HSE06+D3 predicts that CH8AsN3O4 (P21/c) (at 2 GPa) has a calculated bandgap energy of 5.74 eV.